Calculated properties

| Formula | Symmetry | System | Method | Theoretical minimum vertical band gap [eV] |
|---|---|---|---|---|
| Sr3Y2O6 (strontium yttrium oxide) | I4/mmm, no. 139 | on the lattice of Sr3Sc2O6 | TASK | 5.267 |